{"formula": "N on O's site in amorphous Ga-Zn oxide (Ga:Zn = 2:1)", "xc": "r2SCAN", "remark": "a learned potential made the glass; not checked against measurements, and a related check on crystals missed; a single hole may be bound too weakly", "standard deviation over sites of the effective correlation energy U [eV]": 0.48}